Relaxed structures from a DFT study of Ni on Zn's site in MgZnO2 (Pmc21)

They can include metastable forms and reference structures, such as a clean host or a free molecule. Learned potentials proposed many of the starting structures, and made any amorphous part.

A periodic cell (Mg40NiO80Zn39, charge +1, atomic moments summing to 2.8 μB), relaxed in r2SCAN:
160
Lattice="13.0582 0 0 6.5291 5.614 -10.3053 6.5291 11.228 5.1527" pbc="T T T"
Mg 6.537 4.639 -7.729
Mg 9.784 4.64 -7.729
Mg 13.057 4.652 -7.73
Mg 16.322 4.653 -7.73
Ni 8.16 7.479 -7.712
Zn 11.455 7.507 -7.734
Zn 14.686 7.484 -7.72
Zn 17.923 7.506 -7.733
Mg 9.809 10.278 -7.727
Mg 13.063 10.279 -7.724
Mg 16.316 10.278 -7.724
Mg 19.57 10.277 -7.728
O 6.608 6.583 -7.151
O 9.712 6.584 -7.152
O 21.219 9.27 -7.165
O 13.041 6.528 -7.119
O 16.335 6.529 -7.119
O 11.423 9.365 -7.134
O 14.689 9.363 -7.135
O 17.956 9.365 -7.134
O 13.056 12.146 -7.119
O 16.32 12.146 -7.119
O 19.593 12.133 -7.12
O 22.842 12.134 -7.12
Zn 14.689 3.744 -5.157
Zn 14.688 14.968 -5.154
Zn 4.885 3.739 -5.141
Zn 8.159 3.734 -5.133
Zn 11.432 3.74 -5.141
Mg 6.53 6.572 -5.122
Mg 9.79 6.573 -5.122
Mg 13.059 6.564 -5.141
Mg 16.317 6.565 -5.14
Zn 8.159 9.361 -5.112
Zn 11.434 9.362 -5.138
Zn 14.686 9.359 -5.142
Zn 17.94 9.362 -5.138
Mg 13.059 12.19 -5.146
Mg 16.321 12.19 -5.145
Mg 19.587 12.192 -5.146
Mg 22.851 12.194 -5.146
Zn 17.952 14.972 -5.149
Zn 21.217 14.974 -5.149
Zn 24.48 14.972 -5.149
O 6.524 4.702 -4.56
O 9.794 4.703 -4.56
O 8.159 7.479 -4.571
O 11.422 7.473 -4.575
O 14.688 7.473 -4.564
O 17.956 7.473 -4.575
O 9.787 10.308 -4.562
O 19.589 10.307 -4.562
O 11.426 13.094 -4.556
O 14.69 13.095 -4.553
O 17.955 13.093 -4.556
O 21.219 13.093 -4.559
O 13.062 4.693 -4.541
O 16.316 4.694 -4.54
O 13.057 10.315 -4.542
O 16.319 10.315 -4.543
O 13.061 15.932 -4.536
O 16.317 15.932 -4.536
O 19.583 15.926 -4.546
O 22.852 15.926 -4.546
Zn 4.901 1.866 -2.569
Zn 8.164 1.865 -2.563
Zn 11.431 1.865 -2.569
Zn 14.694 1.859 -2.598
Mg 6.528 4.654 -2.578
Mg 9.793 4.654 -2.579
Mg 13.058 4.651 -2.571
Mg 16.321 4.651 -2.57
Zn 8.156 7.488 -2.561
Zn 11.426 7.486 -2.573
Zn 14.685 7.488 -2.571
Zn 17.946 7.486 -2.573
Mg 9.797 10.275 -2.575
Mg 13.06 10.275 -2.566
Mg 16.321 10.275 -2.566
Mg 19.584 10.274 -2.575
Zn 11.437 13.101 -2.564
Zn 14.696 13.093 -2.562
Zn 17.957 13.101 -2.564
Zn 21.226 13.097 -2.568
O 4.897 3.75 -1.984
O 11.424 3.749 -1.985
O 14.69 3.732 -1.966
O 8.161 3.752 -1.987
O 6.525 6.53 -1.982
O 9.791 6.53 -1.981
O 13.055 6.524 -1.974
O 16.318 6.525 -1.974
O 8.162 9.37 -1.994
O 11.425 9.365 -1.989
O 14.69 9.366 -1.983
O 17.955 9.365 -1.989
O 9.803 12.148 -1.977
O 13.063 12.148 -1.962
O 16.328 12.148 -1.962
O 19.588 12.147 -1.978
O 11.433 14.998 -1.98
O 14.69 14.986 -1.974
O 17.947 14.997 -1.98
O 21.219 14.985 -1.99
Mg 3.277 0.946 0.005
Mg 13.047 0.946 0.006
Mg 6.532 0.954 0.003
Mg 9.792 0.954 0.003
Zn 4.907 3.75 -0.001
Zn 8.164 3.746 0.004
Zn 11.419 3.75 -0.003
Zn 14.692 3.769 0
Mg 6.529 6.572 -0.003
Mg 9.795 6.572 -0.002
Mg 13.058 6.571 0
Mg 16.323 6.571 0
Zn 8.166 9.361 0.004
Zn 11.43 9.357 0.007
Zn 14.695 9.357 0.009
Zn 17.959 9.357 0.007
Mg 9.798 12.181 -0.005
Mg 13.06 12.181 0.011
Mg 16.327 12.182 0.011
Mg 19.589 12.18 -0.006
O 4.891 1.862 0.6
O 8.162 1.86 0.598
O 11.433 1.862 0.6
O 3.262 4.688 0.614
O 6.53 4.697 0.607
O 9.796 4.697 0.607
O 13.063 4.687 0.613
O 8.162 7.476 0.584
O 11.429 7.471 0.591
O 14.691 7.47 0.591
O 17.953 7.472 0.591
O 9.797 10.313 0.606
O 13.06 10.308 0.608
O 16.327 10.309 0.608
O 19.591 10.312 0.606
O 11.425 13.088 0.596
O 14.693 13.087 0.599
O 17.962 13.088 0.596
O 21.222 13.088 0.58
O 1.633 1.863 0.706
Zn 4.895 7.484 2.58
Zn 8.158 7.484 2.575
Zn 11.424 7.482 2.581
Zn 14.687 7.489 2.578
Mg 6.53 10.27 2.577
Mg 9.793 10.269 2.577
Mg 13.057 10.269 2.58
Mg 16.324 10.269 2.58
O 8.161 9.367 3.168
O 11.424 9.364 3.17
O 14.69 9.366 3.168
O 17.957 9.365 3.17
O 9.786 12.147 3.198
O 13.057 12.142 3.187
O 16.329 12.143 3.187
O 19.601 12.147 3.199

A periodic cell (Mg16NiO32Zn15, charge +1, net moment 3 μB), relaxed in HSE06 with forces of up to 0.17 eV/Å left:
64
Lattice="-6.5291 5.614 5.1527 -6.5291 5.614 -5.1527 -6.5291 -5.614 5.1527" pbc="T T T"
Mg -6.523 4.641 -2.584
O -8.157 3.762 -1.992
O -4.899 3.759 -1.98
O -9.776 6.523 -1.975
Mg -9.781 0.949 -0.006
Mg -6.529 0.961 0.001
Mg -3.268 0.961 0
Zn -8.161 3.746 -0.005
Zn -4.899 3.738 0.011
Zn -11.427 3.773 -0.009
Mg -13.058 6.567 0.005
Mg -9.797 6.567 0.004
Zn -11.427 9.351 -0.009
O -8.17 1.862 0.594
O -4.898 1.86 0.598
O -13.056 4.685 0.607
O -9.799 4.686 0.608
O -6.534 4.705 0.59
O -11.428 7.475 0.589
O -13.052 10.319 0.606
O -11.427 1.86 0.707
Mg -9.803 -0.973 2.569
Mg -6.53 -0.962 2.568
Mg -3.267 -0.962 2.568
Zn -14.718 1.889 2.566
Ni -11.428 1.874 2.575
Zn -8.137 1.889 2.566
Zn -4.899 1.863 2.584
Mg -13.077 4.662 2.572
Mg -9.778 4.662 2.573
Mg -6.528 4.66 2.572
Zn -14.687 7.485 2.578
Zn -11.428 7.488 2.575
O -12.955 0.976 3.141
O -9.9 0.976 3.14
O -11.428 3.644 3.128
O -8.169 -1.852 3.161
O -4.899 -1.875 3.173
O -6.55 0.91 3.178
O -14.691 3.75 3.168
O -8.164 3.75 3.168
O -4.899 3.749 3.159
O -16.331 6.539 3.182
O -13.053 6.523 3.177
O -9.802 6.524 3.177
Mg -6.545 -4.665 5.147
Zn -8.165 -1.868 5.148
Mg -13.063 0.96 5.173
Mg -9.792 0.961 5.172
Zn -14.703 3.746 5.158
Zn -11.427 3.747 5.182
Zn -8.152 3.746 5.158
O -8.156 -3.752 5.746
O -9.792 -0.908 5.743
O -14.691 1.861 5.737
O -11.428 1.862 5.721
O -8.164 1.861 5.737
O -13.055 4.691 5.738
O -9.8 4.691 5.738
O -16.332 4.705 5.759
Mg -9.798 -0.954 7.725
Zn -14.697 1.871 7.731
Zn -11.427 1.866 7.714
O -13.053 0.925 8.335

A periodic cell (Mg16NiO32Zn15, net moment 2 μB), relaxed in HSE06:
64
Lattice="-6.5291 5.614 5.1527 -6.5291 5.614 -5.1527 -6.5291 -5.614 5.1527" pbc="T T T"
Mg -6.521 4.649 -2.589
Mg -9.794 4.659 -2.574
O -4.899 3.741 -1.986
O -8.16 3.757 -1.991
O -9.788 6.534 -1.979
Mg -13.05 0.959 0.018
Mg -9.805 0.958 0.015
Mg -6.533 0.96 -0.002
Mg -3.263 0.961 -0.003
Zn -11.428 3.738 0.01
Zn -8.161 3.742 -0.002
Zn -4.899 3.74 0.002
Mg -9.793 6.576 -0.005
Zn -11.428 9.35 -0.004
O -11.426 1.865 0.633
O -8.166 1.861 0.589
O -4.898 1.858 0.59
O -13.065 4.701 0.59
O -9.792 4.702 0.593
O -6.53 4.697 0.603
O -11.427 7.47 0.591
O -13.061 10.303 0.59
Mg -9.803 -0.972 2.563
Mg -6.531 -0.955 2.579
Zn -14.677 1.866 2.577
Ni -11.421 1.895 2.616
Zn -8.174 1.864 2.576
Zn -4.898 1.867 2.576
Mg -16.326 4.656 2.581
Mg -13.07 4.673 2.563
Mg -9.791 4.673 2.566
Mg -6.532 4.656 2.579
Zn -14.704 7.488 2.578
Zn -11.429 7.475 2.581
O -8.164 -1.861 3.161
O -4.898 -1.862 3.169
O -13.042 0.9 3.166
O -9.805 0.89 3.165
O -6.536 0.92 3.175
O -4.901 3.749 3.162
O -14.689 3.752 3.161
O -11.433 3.807 3.162
O -8.17 3.75 3.161
O -16.332 6.531 3.186
O -13.073 6.538 3.176
O -9.785 6.539 3.175
Zn -8.167 -1.873 5.15
Mg -9.797 0.948 5.143
Mg -13.056 0.951 5.143
Mg -6.532 0.962 5.149
Zn -14.688 3.74 5.151
Zn -8.169 3.742 5.151
Zn -11.429 3.762 5.153
O -8.16 -3.753 5.742
O -14.684 1.856 5.74
O -11.426 1.869 5.723
O -8.171 1.857 5.739
O -16.324 4.689 5.743
O -9.797 -0.918 5.759
O -13.064 4.701 5.757
O -9.794 4.702 5.757
Zn -14.679 1.871 7.731
Zn -11.427 1.872 7.721
O -13.05 0.916 8.341

A periodic cell (Mg16NiO32Zn15, charge +2), relaxed in HSE06 with forces of up to 0.10 eV/Å left:
64
Lattice="-6.5291 5.614 5.1527 -6.5291 5.614 -5.1527 -6.5291 -5.614 5.1527" pbc="T T T"
Mg -6.478 4.589 -2.609
O -4.901 3.689 -1.966
O -8.141 3.779 -2.002
O -9.754 6.53 -1.98
Mg -13.073 0.94 0.039
Mg -9.771 0.93 0.04
Mg -6.531 0.961 -0.011
Mg -3.266 0.961 -0.011
Zn -4.9 3.718 0.02
Zn -8.147 3.751 -0.02
Zn -11.433 3.87 -0.004
Mg -9.777 6.582 -0.003
Zn -11.433 9.326 -0.027
O -4.899 1.841 0.601
O -8.173 1.868 0.598
O -13.085 4.701 0.575
O -9.781 4.697 0.584
O -6.528 4.702 0.603
O -11.426 7.456 0.579
O -13.051 10.302 0.592
O -11.416 1.922 0.904
Mg -9.833 -1.066 2.537
Zn -14.749 1.926 2.539
Zn -8.1 1.91 2.541
Mg -13.128 4.708 2.529
Mg -9.764 4.697 2.538
Mg -6.541 -0.962 2.572
Mg -3.256 -0.956 2.566
Zn -4.896 1.855 2.574
Mg -16.345 4.665 2.599
Mg -6.531 4.661 2.591
Zn -11.434 7.443 2.567
Zn -14.711 7.499 2.579
Ni -11.377 1.94 2.687
O -11.472 3.719 3.038
O -10.015 0.867 3.095
O -12.799 0.951 3.096
O -8.175 -1.863 3.152
O -4.896 -1.867 3.19
O -6.563 0.912 3.173
O -14.691 3.749 3.169
O -8.19 3.74 3.166
O -4.909 3.731 3.155
O -13.085 6.538 3.169
O -9.781 6.531 3.168
O -16.349 6.554 3.22
Zn -8.185 -1.87 5.132
Mg -6.547 0.972 5.148
Mg -13.031 0.945 5.193
Mg -9.806 0.924 5.192
Zn -14.69 3.74 5.157
Zn -8.166 3.745 5.159
Zn -11.435 3.783 5.199
O -14.657 1.853 5.725
O -11.415 1.889 5.699
O -8.194 1.858 5.726
O -16.337 4.677 5.739
O -13.058 4.694 5.739
O -9.807 4.692 5.731
O -8.15 -3.752 5.75
O -9.801 -0.925 5.768
Zn -14.673 1.863 7.73
Zn -11.425 1.879 7.72
O -13.03 0.933 8.371

A periodic cell (Mg16NiO32Zn15, charge +2, net moment 4 μB), relaxed in HSE06:
64
Lattice="-6.5291 5.614 5.1527 -6.5291 5.614 -5.1527 -6.5291 -5.614 5.1527" pbc="T T T"
Mg -6.521 4.652 -2.579
O -4.899 3.743 -1.981
O -8.156 3.752 -1.991
O -9.779 6.529 -1.977
Mg -13.071 0.951 0.013
Mg -9.784 0.952 0.013
Mg -6.529 0.96 0.015
Mg -3.268 0.961 0.015
Zn -8.161 3.747 -0.004
Zn -4.899 3.738 0.009
Zn -11.427 3.773 -0.007
Mg -9.794 6.566 -0.003
Zn -11.428 9.349 -0.013
O -8.167 1.867 0.587
O -4.899 1.865 0.593
O -13.057 4.685 0.604
O -9.798 4.686 0.604
O -6.532 4.706 0.585
O -11.427 7.478 0.595
O -13.053 10.31 0.605
O -11.428 1.863 0.698
Mg -9.806 -0.963 2.573
Mg -6.531 -0.954 2.571
Mg -3.265 -0.954 2.571
Zn -14.72 1.892 2.56
Ni -11.428 1.87 2.573
Zn -8.135 1.893 2.561
Zn -4.899 1.865 2.58
Mg -13.075 4.643 2.572
Mg -9.78 4.642 2.571
Mg -6.527 4.652 2.57
Zn -14.686 7.493 2.574
Zn -11.427 7.496 2.567
O -12.965 0.977 3.136
O -9.89 0.977 3.137
O -11.428 3.645 3.134
O -8.17 -1.86 3.162
O -4.898 -1.88 3.174
O -6.548 0.915 3.176
O -14.694 3.75 3.173
O -4.897 3.749 3.162
O -8.16 3.752 3.172
O -16.327 6.546 3.184
O -13.049 6.525 3.175
O -9.805 6.524 3.174
Zn -8.166 -1.867 5.149
Mg -13.059 0.963 5.158
Mg -9.797 0.965 5.159
Mg -6.532 0.952 5.15
Zn -14.702 3.742 5.156
Zn -11.426 3.737 5.183
Zn -8.154 3.742 5.156
O -8.158 -3.747 5.74
O -9.795 -0.907 5.737
O -14.688 1.864 5.749
O -11.429 1.864 5.743
O -8.167 1.864 5.748
O -13.053 4.684 5.736
O -9.802 4.686 5.737
O -16.332 4.696 5.757
Mg -9.797 -0.962 7.722
Zn -14.698 1.88 7.728
Zn -11.427 1.872 7.718
O -13.057 0.932 8.336

A periodic cell (Mg16NiO32Zn15, charge +4), relaxed in HSE06 with forces of up to 0.21 eV/Å left:
64
Lattice="-6.5291 5.614 5.1527 -6.5291 5.614 -5.1527 -6.5291 -5.614 5.1527" pbc="T T T"
Mg -9.804 4.644 -2.567
Mg -6.531 4.641 -2.584
O -8.151 3.759 -1.985
O -4.896 3.77 -1.97
O -9.806 6.518 -1.958
Mg -13.102 0.95 0.05
Mg -6.505 0.947 0.009
Mg -3.281 0.945 0.009
Zn -8.15 3.75 -0.01
Zn -4.896 3.749 0.015
Zn -11.428 3.802 0.014
Mg -13.051 6.558 0.031
Mg -9.798 6.557 0.027
Zn -11.424 9.352 -0.016
Mg -9.739 0.952 0.052
O -8.126 1.881 0.587
O -4.893 1.887 0.607
O -13.059 4.661 0.63
O -9.793 4.662 0.623
O -6.528 4.721 0.577
O -11.424 7.497 0.61
O -13.043 10.309 0.612
O -11.421 1.833 0.909
Zn -14.823 1.939 2.54
Zn -8.025 1.94 2.54
Mg -9.791 -0.976 2.572
Mg -6.525 -0.973 2.59
Zn -4.897 1.873 2.588
Mg -13.095 4.618 2.591
Mg -9.762 4.62 2.585
Mg -16.335 4.693 2.588
Mg -6.516 4.692 2.583
Zn -14.673 7.487 2.601
Zn -11.426 7.501 2.576
Ni -11.422 1.758 2.678
O -13.028 1.087 3.08
O -9.818 1.081 3.078
O -11.428 3.489 3.128
O -8.174 -1.859 3.173
O -4.898 -1.904 3.216
O -6.516 0.903 3.196
O -14.722 3.76 3.192
O -8.132 3.764 3.185
O -4.896 3.75 3.164
O -13.03 6.506 3.171
O -9.824 6.506 3.174
O -16.325 6.569 3.23
Zn -8.173 -1.868 5.146
Mg -13.083 0.984 5.196
Mg -9.768 0.985 5.198
Zn -14.71 3.735 5.168
Zn -11.427 3.717 5.237
Zn -8.142 3.739 5.162
O -8.187 -3.738 5.74
O -9.791 -0.893 5.734
O -11.425 1.843 5.729
O -13.046 4.668 5.74
O -9.806 4.666 5.737
O -14.702 1.871 5.77
O -8.148 1.874 5.771
O -16.333 4.696 5.766
Zn -11.422 1.858 7.73
Zn -14.704 1.871 7.755
O -13.051 0.954 8.381

A periodic cell (Mg16NiO32Zn15, charge +4), relaxed in HSE06:
64
Lattice="-6.5291 5.614 5.1527 -6.5291 5.614 -5.1527 -6.5291 -5.614 5.1527" pbc="T T T"
Mg -6.516 4.656 -2.585
O -4.894 3.74 -1.974
O -8.149 3.76 -1.97
O -9.788 6.535 -1.977
Mg -13.064 0.95 0.037
Mg -9.787 0.951 0.036
Zn -11.425 3.736 -0.002
Zn -8.152 3.726 -0.005
Zn -4.896 3.771 -0.02
Mg -9.783 6.581 0.005
Zn -11.426 9.336 0.039
Mg -6.544 0.958 0.057
Mg -3.252 0.959 0.058
O -8.176 1.879 0.607
O -13.041 4.679 0.627
O -9.81 4.681 0.627
O -6.537 4.7 0.601
O -11.425 7.473 0.6
O -13.041 10.29 0.58
O -11.426 1.873 0.715
O -4.898 1.921 0.655
Mg -9.801 -0.96 2.569
Mg -6.527 -0.966 2.575
Mg -3.264 -0.965 2.576
Zn -4.897 1.831 2.621
Zn -14.704 1.89 2.579
Ni -11.425 1.86 2.591
Zn -8.146 1.89 2.578
Mg -13.058 4.642 2.629
Mg -9.79 4.641 2.629
Mg -16.289 4.662 2.596
Mg -6.562 4.662 2.592
Zn -14.678 7.511 2.58
Zn -11.424 7.501 2.566
O -12.963 0.967 3.144
O -9.888 0.965 3.146
O -11.424 3.632 3.147
O -8.17 -1.855 3.184
O -4.895 -1.882 3.206
O -6.534 0.919 3.176
O -14.682 3.745 3.186
O -8.167 3.744 3.186
O -4.896 3.727 3.164
O -13.04 6.543 3.206
O -9.81 6.543 3.207
O -16.327 6.553 3.198
Zn -8.169 -1.889 5.148
Mg -13.053 0.978 5.163
Mg -9.795 0.977 5.164
Mg -6.535 0.964 5.157
Zn -14.679 3.737 5.168
Zn -11.425 3.738 5.196
Zn -8.171 3.736 5.168
O -16.34 4.676 5.728
O -13.048 4.691 5.749
O -9.803 4.691 5.749
O -8.148 -3.736 5.761
O -9.784 -0.915 5.757
O -14.686 1.858 5.77
O -11.424 1.863 5.763
O -8.161 1.857 5.769
Zn -14.699 1.895 7.734
Zn -11.425 1.886 7.716
O -13.051 0.937 8.351

A periodic cell (Mg16NiO32Zn15, charge -2), relaxed in HSE06 with forces of up to 0.10 eV/Å left:
64
Lattice="-6.5291 5.614 5.1527 -6.5291 5.614 -5.1527 -6.5291 -5.614 5.1527" pbc="T T T"
Mg -6.549 4.649 -2.579
O -8.189 3.718 -2.005
O -4.922 3.686 -2.021
O -9.856 6.558 -2.002
Mg -6.528 0.917 -0.027
Mg -3.277 0.936 -0.028
Mg -9.807 0.957 0.05
Zn -8.156 3.74 -0.019
Zn -4.898 3.746 -0.037
Mg -9.794 6.584 -0.04
Zn -11.454 9.36 -0.029
Mg -13.06 0.957 0.075
Zn -11.421 3.73 0.052
O -11.431 1.867 0.394
O -4.907 1.855 0.543
O -13.102 4.722 0.543
O -8.133 1.854 0.553
O -9.765 4.732 0.563
O -6.514 4.689 0.58
O -11.447 7.464 0.55
O -13.075 10.277 0.602
Mg -9.822 -1.04 2.52
Zn -4.94 1.872 2.534
Mg -9.752 4.629 2.545
Mg -13.12 4.662 2.507
Mg -6.468 4.719 2.543
Zn -11.446 7.42 2.543
Mg -6.541 -0.945 2.557
Mg -3.272 -0.936 2.581
Zn -14.689 1.853 2.56
Zn -8.257 1.939 2.562
Zn -14.723 7.47 2.564
Ni -10.733 2.257 3.009
O -8.165 -1.892 3.124
O -6.571 0.946 3.128
O -14.721 3.751 3.136
O -8.047 3.84 3.147
O -4.887 3.75 3.137
O -11.487 3.941 3.097
O -4.907 -1.801 3.177
O -9.716 0.727 3.176
O -13.257 0.81 3.206
O -16.306 6.507 3.206
O -13.089 6.522 3.154
O -9.796 6.526 3.153
Zn -8.189 -1.864 5.108
Mg -13.054 0.961 5.097
Mg -9.854 0.99 5.128
Mg -6.563 0.966 5.093
Zn -11.375 3.637 5.077
Zn -14.664 3.737 5.122
Zn -8.199 3.735 5.109
O -8.204 -3.737 5.712
O -9.812 -0.918 5.748
O -14.7 1.865 5.733
O -8.176 1.855 5.734
O -16.324 4.651 5.711
O -13.036 4.665 5.735
O -9.799 4.704 5.766
O -11.483 1.811 5.902
Mg -9.801 -0.945 7.716
Zn -14.675 1.837 7.717
Zn -11.435 1.895 7.87
O -13.086 0.919 8.383

A periodic cell (Mg16NiO32Zn15, charge -1, net moment 1 μB), relaxed in HSE06 with forces of up to 0.11 eV/Å left:
64
Lattice="-6.5291 5.614 5.1527 -6.5291 5.614 -5.1527 -6.5291 -5.614 5.1527" pbc="T T T"
Mg -6.532 4.664 -2.583
O -8.174 3.738 -2.004
O -4.91 3.71 -2.001
O -9.833 6.546 -1.996
Mg -6.531 0.939 -0.027
Mg -3.272 0.943 -0.027
Mg -9.807 0.979 0.005
Zn -4.909 3.74 -0.014
Zn -11.428 3.76 0.001
Zn -8.156 3.757 -0.017
Mg -9.786 6.592 -0.029
Zn -11.441 9.36 -0.009
Mg -13.048 0.977 0.069
O -11.424 1.903 0.527
O -8.142 1.866 0.546
O -4.905 1.851 0.56
O -13.088 4.717 0.561
O -9.782 4.729 0.562
O -6.523 4.707 0.604
O -11.434 7.472 0.57
O -13.066 10.3 0.591
Zn -8.216 1.892 2.545
Zn -4.919 1.874 2.55
Ni -10.965 2.025 2.502
Mg -13.085 4.639 2.535
Mg -9.802 4.624 2.54
Mg -9.809 -1.003 2.553
Mg -6.552 -0.944 2.574
Mg -3.267 -0.944 2.572
Zn -14.674 1.856 2.572
Mg -6.529 4.68 2.577
Zn -11.436 7.444 2.561
Zn -14.706 7.479 2.577
O -8.167 -1.891 3.147
O -6.547 0.938 3.149
O -4.909 -1.831 3.152
O -9.681 0.779 3.249
O -13.172 0.853 3.176
O -14.713 3.755 3.159
O -8.144 3.774 3.167
O -4.912 3.753 3.157
O -11.463 3.854 3.167
O -16.336 6.521 3.172
O -13.08 6.516 3.154
O -9.791 6.512 3.151
Zn -8.183 -1.877 5.132
Mg -13.048 0.968 5.085
Mg -6.549 0.973 5.119
Zn -14.687 3.739 5.141
Zn -11.441 3.729 5.118
Zn -8.175 3.746 5.149
Mg -9.805 0.936 5.177
O -8.192 -3.75 5.723
O -14.683 1.863 5.743
O -8.173 1.864 5.745
O -16.33 4.695 5.729
O -9.812 -0.938 5.773
O -11.431 1.86 5.766
O -13.069 4.695 5.756
O -9.806 4.695 5.751
Mg -9.808 -0.965 7.738
Zn -14.676 1.842 7.729
Zn -11.441 1.889 7.753
O -13.053 0.917 8.37

A periodic cell (Mg16NiO32Zn15, charge +4, net moment 4 μB), relaxed in HSE06:
64
Lattice="-6.5291 5.614 5.1527 -6.5291 5.614 -5.1527 -6.5291 -5.614 5.1527" pbc="T T T"
Mg -9.794 4.66 -2.561
Mg -6.518 4.66 -2.562
O -4.898 3.744 -1.977
O -8.149 3.752 -1.989
O -9.778 6.529 -1.983
Mg -13.069 0.972 0.02
Mg -9.786 0.972 0.02
Mg -6.529 0.972 0.031
Mg -3.268 0.972 0.031
Zn -8.164 3.723 -0.022
Zn -4.899 3.71 -0.009
Zn -11.428 3.752 -0.021
Mg -9.796 6.577 -0.016
Zn -11.428 9.329 -0.027
O -8.167 1.876 0.586
O -4.899 1.875 0.594
O -13.063 4.678 0.603
O -9.793 4.678 0.603
O -6.527 4.697 0.583
O -11.428 7.483 0.597
O -13.05 10.305 0.599
O -11.428 1.875 0.698
Mg -9.808 -0.954 2.591
Mg -6.532 -0.954 2.592
Zn -14.721 1.888 2.563
Ni -11.427 1.867 2.574
Zn -8.135 1.888 2.563
Zn -4.898 1.857 2.586
Mg -16.327 4.648 2.59
Mg -13.073 4.637 2.586
Mg -9.782 4.637 2.586
Mg -6.528 4.648 2.59
Zn -14.688 7.506 2.563
Zn -11.427 7.509 2.556
O -12.965 0.981 3.134
O -9.89 0.981 3.134
O -11.427 3.646 3.138
O -8.177 -1.862 3.164
O -4.898 -1.884 3.179
O -6.548 0.915 3.17
O -4.898 3.748 3.17
O -14.694 3.751 3.179
O -8.16 3.751 3.179
O -13.046 6.532 3.18
O -9.809 6.532 3.18
O -16.325 6.55 3.185
Zn -8.162 -1.891 5.131
Mg -13.059 0.981 5.148
Mg -9.796 0.981 5.148
Mg -6.531 0.964 5.136
Zn -14.699 3.722 5.141
Zn -8.156 3.722 5.141
Zn -11.428 3.72 5.165
O -8.159 -3.738 5.739
O -9.799 -0.917 5.736
O -14.691 1.868 5.748
O -11.428 1.868 5.742
O -8.164 1.868 5.748
O -13.055 4.677 5.736
O -9.801 4.677 5.736
O -16.334 4.691 5.752
Zn -14.696 1.892 7.716
Zn -11.427 1.884 7.707
O -13.059 0.936 8.338

A periodic cell (Mg16NiO32Zn15, charge +4), relaxed in DD-RSH-CAM with forces of up to 0.15 eV/Å left:
64
Lattice="-6.5291 5.614 5.1527 -6.5291 5.614 -5.1527 -6.5291 -5.614 5.1527" pbc="T T T"
Mg -6.517 4.63 -2.591
Mg -9.795 4.661 -2.561
O -4.896 3.737 -1.971
O -8.146 3.765 -1.986
O -9.779 6.535 -1.964
Mg -6.521 0.944 0.019
Mg -3.263 0.942 0.021
Zn -8.149 3.743 -0.006
Zn -4.895 3.736 0.023
Zn -11.428 3.863 0.002
Mg -13.074 6.564 0.019
Mg -9.775 6.564 0.015
Zn -11.426 9.342 -0.014
Mg -13.098 0.927 0.059
Mg -9.744 0.932 0.058
O -8.146 1.868 0.597
O -4.891 1.867 0.6
O -13.069 4.686 0.612
O -9.782 4.686 0.607
O -6.519 4.702 0.6
O -11.424 7.477 0.601
O -13.045 10.29 0.605
O -11.422 1.855 0.945
Mg -9.807 -0.984 2.563
Mg -6.533 -0.954 2.593
Zn -14.758 1.92 2.551
Zn -8.089 1.922 2.552
Zn -4.895 1.854 2.591
Mg -16.325 4.678 2.607
Mg -13.099 4.657 2.565
Mg -9.758 4.658 2.561
Mg -6.525 4.678 2.602
Zn -14.699 7.496 2.596
Zn -11.426 7.483 2.578
Ni -11.422 1.871 2.687
O -12.92 0.993 3.088
O -9.926 0.99 3.089
O -11.428 3.606 3.068
O -8.179 -1.851 3.168
O -4.898 -1.88 3.206
O -6.541 0.922 3.19
O -4.896 3.738 3.163
O -14.694 3.753 3.184
O -8.159 3.758 3.179
O -13.046 6.526 3.174
O -9.809 6.524 3.18
O -16.338 6.556 3.237
Zn -8.175 -1.874 5.147
Mg -13.057 0.953 5.195
Mg -9.795 0.954 5.199
Zn -14.687 3.73 5.167
Zn -11.425 3.747 5.241
Zn -8.166 3.733 5.164
O -8.166 -3.749 5.749
O -11.426 1.861 5.716
O -9.797 -0.912 5.757
O -14.676 1.855 5.759
O -8.174 1.858 5.759
O -16.332 4.679 5.756
O -13.048 4.684 5.754
O -9.801 4.682 5.755
Zn -14.679 1.882 7.749
Zn -11.423 1.875 7.73
O -13.043 0.94 8.391

A periodic cell (Mg16NiO32Zn15, charge +4, net moment 4 μB), relaxed in DD-RSH-CAM with forces of up to 0.13 eV/Å left:
64
Lattice="-6.5291 5.614 5.1527 -6.5291 5.614 -5.1527 -6.5291 -5.614 5.1527" pbc="T T T"
Mg -9.765 4.64 -2.589
Mg -6.565 4.671 -2.535
O -8.159 3.755 -1.977
O -4.896 3.771 -2.047
O -9.767 6.513 -1.971
Zn -11.433 4.162 -0.154
Mg -9.66 0.882 -0.04
Mg -6.526 0.962 0.019
Zn -8.149 3.724 -0.013
Zn -4.9 3.751 -0.017
Mg -9.757 6.592 -0.003
Mg -3.279 0.959 0.165
Zn -11.418 9.356 0.418
O -8.16 1.86 0.622
O -4.907 1.88 0.616
O -13.057 4.71 0.634
O -9.786 4.707 0.614
O -6.533 4.694 0.584
O -11.419 7.453 0.59
O -13.06 10.306 0.628
O -11.422 1.555 0.845
Mg -9.803 4.519 2.541
Mg -16.212 4.722 2.516
Mg -6.627 4.708 2.519
Mg -9.768 -0.933 2.627
Mg -6.529 -0.898 2.551
Zn -4.9 1.736 2.577
Zn -14.709 1.895 2.575
Zn -8.125 1.896 2.584
Mg -13.061 4.65 2.596
Zn -14.681 7.497 2.588
Zn -11.568 7.523 2.568
Ni -11.432 1.821 2.774
O -4.889 3.744 2.931
O -4.909 -1.857 3.143
O -11.438 3.598 3.13
O -8.14 -1.815 3.187
O -6.544 0.924 3.217
O -12.977 0.965 3.194
O -9.884 0.978 3.206
O -14.682 3.748 3.166
O -8.167 3.761 3.181
O -16.317 6.534 3.191
O -13.061 6.503 3.205
O -10.031 6.387 3.284
Mg -6.644 -4.735 5.116
Zn -14.67 3.755 5.134
Zn -8.155 -1.863 5.175
Mg -13.056 0.937 5.186
Mg -9.79 0.957 5.213
Mg -6.572 0.984 5.176
Zn -8.187 3.725 5.171
Zn -11.434 3.756 5.228
O -8.157 -3.753 5.745
O -9.792 -0.921 5.73
O -11.437 1.861 5.725
O -14.678 1.866 5.766
O -8.178 1.867 5.765
O -16.309 4.693 5.791
O -13.062 4.702 5.753
O -9.802 4.692 5.758
Zn -14.38 2.08 7.632
Zn -11.371 1.866 7.71
O -13.041 0.924 8.339
